DFT results

At the transition-state theory on RPBE//r²SCAN+rVV10 level, the reaction O-Hf(C5H5)(NMe2)2* + HCOOH → O-Hf(C5H5)(NMe2)(O2CH)* + HNMe2 (co-reactant's ligand exchange; following O-H* + HfCp(NMe2)3 → O-Hf(C5H5)(NMe2)2* + HNMe2; the grafted Hf is bonded to one O of the surface) on silanol-terminated SiO2(101) in the α-cristobalite structure, α_OH = 4.9 OH/nm² (single silanols only) (1.63 nm² cell) (remark: r2SCAN+rVV10 missed its lab check on barriers) shows a base-10 logarithm of the per-site rate (s⁻¹, per free site) of barrier crossing from the gas at 1 Torr and 100 °C of -3.6, a base-10 logarithm of the per-site rate (s⁻¹, per free site) of barrier crossing from the gas at 1 Torr and 200 °C of -2.6, a base-10 logarithm of the per-site rate (s⁻¹, per free site) of barrier crossing from the gas at 1 Torr and 300 °C of -2.0 and a base-10 logarithm of the per-site rate (s⁻¹, per free site) of barrier crossing from the gas at 1 Torr and 400 °C of -1.5. At the transition-state theory on r²SCAN+rVV10 level, the reaction Ge2H6(g) → Ge2H5* + H* (dissociative adsorption) at neighbouring atoms of two dimers in one row (bare Si and bare Si) on Si(001)-(2×1) with all other surface sites capped by H (2.36 nm² cell) (remark: this method missed its lab check on barriers; the saddle may be that of another motion) shows a base-10 logarithm of the per-site rate (s⁻¹, per free site) of barrier crossing from the gas at 1 Torr and 400 °C of 3.6, a base-10 logarithm of the per-site rate (s⁻¹, per free site) of barrier crossing from the gas at 1 Torr and 600 °C of 3.1, a base-10 logarithm of the per-site rate (s⁻¹, per free site) of barrier crossing from the gas at 1 Torr and 800 °C of 2.9, a base-10 logarithm of the per-site rate (s⁻¹, per free site) of barrier crossing from the gas at 1 Torr and 1000 °C of 2.8, a log10 of the rate constant in s⁻¹ from the adsorbed state at 400 °C of 11.5 and a log10 of the rate constant in s⁻¹ from the adsorbed state at 600 °C of 11.5.